DFT results

Task: estimate the TM result for Au8In2Ge (001) (Immm) (5.9 Å film) (remark: doubtful).
Answer: density of states within about 0.2 eV of the Fermi level 0.340 states/eV per atom